{"compound": "BaCoPtP2", "space_group": "I-4m2", "system": "at the lattice parameters of BaCoNiP2", "method": "PBEsol+DMFT", "calculated band gap [eV]": 0.0}
{"compound": "Nb4Rh4Ga2BiSb", "space_group": "I-4", "method": "MACE-MPA-0 (machine-learned potential)", "lowest zone-centre optic mode frequency (negative when imaginary) [cm-1]": 96.38}